Computed values

PaSiO4 (No. 141)
functional: DFT-r2SCAN
largest atomic moment: 0.81 μB
magnetisation: 0.15 T
lead of parallel spins over the best other order: 10 meV per magnetic atom

Ni9Mo2O16 (C2/m)
functional: r²SCAN+U
volume: 10.9 Å³/atom

MnMoV (No. 107)
functional: DFT-r2SCAN
largest atomic moment: 2.91 μB
magnetisation: 0.00 T
size of the spin polarisation at Fermi level: 0.0 %

InTlCl2 (No. 11)
functional: r²SCAN+rVV10
theoretical band gap: 1.75 eV

CrMnLi2O4 (No. 12), start: r²SCAN
functional: G0W0 from r²SCAN
band gap by G0W0 from r2SCAN: 2.37 eV
least direct gap within one spin by G0W0 from r2SCAN: 2.40 eV
splitting of the conduction edge between the spins by G0W0 from r2SCAN: 0.00 eV
splitting of the valence edge between the spins by G0W0 from r2SCAN: 0.00 eV

RbKO (P-62m)
functional: DFT-HSE06
theoretical least direct gap: 3.43 eV

PtMo4B4 (No. 115)
functional: DFT-PBE
shear modulus: 147 GPa
Young's modulus: 378 GPa

arsenic(III) oxide (No. 114)
functional: DFT-PBE
net moment: 0.00 μB/atom

double perovskite OsCoCa2O6
functional: r²SCAN+U
density: 6.16 g/cm³
energy above competing phases: -15 meV/atom
states at Fermi level: 0.23 per eV per atom

Na2AuAs (Cmcm)
functional: DFT-HSE06
theoretical band gap: 0.81 eV

Nb7ScO12 (No. 146)
functional: DFT-r2SCAN
density: 5.40 g/cm³
energy above competing phases: 0 meV/atom
cohesive energy: 6.92 eV/atom

Ca4UO5 (R-3m)
functional: r²SCAN+U
remark: the magnetic order is undecided
largest atomic moment: 2.53 μB
magnetisation: 0.29 T
size of the spin polarisation at Fermi level: 29 %
lead of parallel spins over the best other order: 0.0 meV per magnetic atom

rubidium hexafluorophosphate (No. 205)
functional: DFT-r2SCAN
net moment: 0.00 μB/atom

Ni2Co2P (No. 129), double counting: fixed, kelvin: 600
functional: PBEsol+DMFT at 600 K with a fixed double counting
magnetic ions' share of the states at the poorer edge of the gap by DMFT, taken as 0 if there is no gap or a wide band sets it: 0.0 %

TcKF4 (No. 14)
functional: r²SCAN+rVV10
volume: 16.1 Å³/atom

Sn2TaO2F5 (C2/c), no spin
functional: r²SCAN+rVV10
volume: 18.2 Å³/atom